Simulation summary

We ran HSE06 on an As dangling bond (backed by two Ga and one Al) with added H near the interface of Al2O3 on As-terminated GaAs(001) (1.0 Å into the GaAs from interface 2, the lower As-terminated (001) face of GaAs against Al2O3) (remark: one site in one model; a lower structure may be missing; this method missed its lab check) and found that its transition level above valence band of GaAs (+2/0) is 0.18 eV.